HSE06 gives KGeCl3 [P213] a computed energy gap of 4.71 eV.

DD-RSH-CAM gives chalcopyrite MgSiP2 [I-42d] a computed energy gap of 2.18 eV. In the lab, it shows a band gap of 2.03 eV (chalcopyrite, 298 K, pseudodirect, E perpendicular to c, photoconductivity).

r²SCAN+U gives K₂NaMnF₆ [I4/m] a computed energy gap of 1.73 eV.

an optimally tuned hybrid with spin-orbit coupling predicts that Cd2HfTiO6 [R3] has a computed energy gap of 4.41 eV.

an optimally tuned hybrid with spin-orbit coupling predicts that LuBiSe₃ [C2/m] has a computed energy gap of 1.22 eV.

HSE06 gives Ba₂Tb₂(CN₂)₅ [Cmcm] (remark: 4f levels left out) a computed energy gap of 4.07 eV.

r²SCAN+rVV10 predicts that Cd3AsI3 [Cm] has a computed energy gap of 1.25 eV.

HSE06 predicts that CuAs₂Cl [C2/m] has a computed energy gap of 1.23 eV.

r²SCAN gives NiCoSe₂ [P3̄m1] (without spin polarization) a computed energy gap of 0.00 eV.

r²SCAN gives YbPdGa2 [Cmcm] a computed energy gap of 0.00 eV.

r²SCANh gives Mg₂SnP₂Te [P1] a computed energy gap of 2.13 eV.

r²SCAN gives Ca₂Ir₂PdSi [C2/m] a computed energy gap of 0.00 eV.

HSE06 gives Pr₂MgO₄ [Pbam] (remark: 4f levels left out) a computed energy gap of 3.69 eV.

r²SCAN gives Nb3Bi [Pm-3n] a computed energy gap of 0.00 eV. In the lab, it shows a band gap of 0 eV (A15, a metal, no gap).

HSE06 with spin-orbit coupling gives Li₂CuTaSe₄ [P4̄2m] a computed energy gap of 2.83 eV.

HSE06 predicts that Ga6P7H3 [R3] has a computed energy gap of 2.41 eV.